Simulation summary

compound, system, theory, remark, result
otherwise H-terminated Si(110), "reaction SiH4(g) → SiH3* + H* (dissociative adsorption) at two top atoms that face each other across a trough (bare Si and bare Si), A = 1.25 nm² per surface cell", rev-vdW-DF2//r2SCAN+rVV10, not checked against measurements, "E_ads before reaction (negative = bound) -0.18 eV; overall reaction energy, from the separated reactants to the product -2.34 eV"
α-cristobalite SiO2(101) at a hydroxyl coverage of 4.9 nm⁻² (one OH per silanol Si), "reaction O-BH2* + H2O → O-BH(OH)* + H2 (co-reactant's ligand exchange; following O-H* + BH3 → O-BH2* + H2; the grafted B is bonded to one O of the surface), in-plane supercell area of 1.63 nm²", HSE06-D3(BJ)//r2SCAN+rVV10 with a ωB97M-V cluster correction, not checked against measurements, "adsorption energy E_ads of the reactant (negative = exothermic) -0.88 eV; E_rxn (non-interacting reactants to non-interacting products) -1.33 eV; net energy change for adsorption plus surface reaction, starting from separated reactants and excluding product desorption -1.40 eV; desorption energy of the gas-phase product 0.07 eV"
hydrogen-terminated germanium (111) with one Ge-H bond per top-layer atom, "etch step (*Ge)3Ge(NH2) + H2O(g) → (*Ge)2Ge(NH2)(OH) + *GeH (H2O breaking the Ge-Ge back bond), simulation cell of 1.25 nm²", RPBE//r2SCAN+rVV10, not checked against measurements, adsorption energy E_ads before reaction (negative = exothermic) -0.09 eV; energy of the product state with respect to the non-interacting reactants 1.28 eV